Computed values

compound; functional; nearest-neighbour distance from adsorbate Pt to surface Pt [Å]; nearest surface Si distance from adsorbate C [Å]; maximum Pt-C bond length within the adsorbate [Å]; longest C–C bond in the adsorbed species [Å]
Pt(MeCp)(CH2)(CH3)2 adsorbed on Si-terminated PtSi(011) (axes b < a < c); rev-vdW-DF2; 2.94; 1.81; 2.22; 1.55